Formula; Method; Remark; Result
P4₂/mnm molybdenum dioxide (100) grown on P6/mmm NbAu₂(101̄0); r2SCAN+rVV10; -; "separation work 3.14 J/m2; shortest interatomic distance across the interface 1.98 Å; CPD 2.15 eV"
P4/nmm lanthanum oxybromide (001) grown on Im3̄m tantalum(110); r2SCAN+rVV10; "an idealized interface; this method failed its lab check"; "reciprocal of the frozen-ion interface capacitance per unit area -3.2 m²/F; excess equivalent oxide thickness Δteq at fixed ionic positions -1.1 Å"
cobalt(0001) bonded to PtCoO₂(112̄0); r2SCAN+rVV10; -; "ideal work of separation (W_sep) 2.82 J/m2; Wad (capped at 2γ_metal) 2.82 J/m2; θc 84 deg; interfacial distance 1.87 Å"
hafnium carbide on 6H-SiC(0001); r2SCAN; -; areal energy density of the interface 1.67 J/m2
Cmcm Fe₃Al₂Si₄(001) grown on Fm3̄m zirconia(111); r2SCAN+rVV10; this method failed a lab check: work of separation; separation work 2.02 J/m2
KTaO3/LaAl0.25Ga0.75O3 on SrTiO3(001); a dielectric-dependent hybrid with spin–orbit coupling; -; "valence-band edge of KTaO₃ above that of LaAl₀.₂₅Ga₀.₇₅O₃ -0.227 eV; calculated bandgap of KTaO₃ 3.854 eV; calculated bandgap of LaAl₀.₂₅Ga₀.₇₅O₃ 5.949 eV"
Ni5Ga3 on Ge(001); r2SCAN; -; areal energy density of the interface 0.96 J/m2
PtSTe on PtTe2; HSE06 with r2SCAN's spin-orbit shift; -; "calculated bandgap of PtTe₂ 0.646 eV; calculated bandgap of PtSTe 1.230 eV"
rhenium on H-terminated diamond(100); r2SCAN; -; areal energy density of the interface 3.19 J/m2
Pnma strontium zirconate (010)/C2/m gallium oxide (100) junction; r2SCAN+rVV10 with HSE06 band edges; -; "valence-band edge of SrZrO₃ above that of Ga₂O₃ -0.06 eV; conduction-band edge of SrZrO₃ above that of Ga₂O₃ 1.08 eV"
I-42d CuInSe2(101) on P63/mmc MoSe2(0001); r2SCAN+rVV10 with HSE06 band edges; -; "valence-band edge of CuInSe₂ above that of MoSe₂ 0.05 eV; conduction-band edge of CuInSe₂ above that of MoSe₂ -0.61 eV"
Pbam Bi₂Al₄O₉(010)/R3̄m Bi₂Te₂S(0001) junction; r2SCAN+rVV10 with HSE06 band edges; -; valence-band edge of Bi₂Al₄O₉ above that of Bi₂Te₂S -1.00 eV